Ag3AuF6 (P21/c, monoclinic)
functional: HSE06 hybrid DFT
calculated smallest direct gap: 2.20 eV
calculated band gap in the presence of spin-orbit coupling: 2.21 eV
calculated minimum direct band gap with spin-orbit coupling: 2.25 eV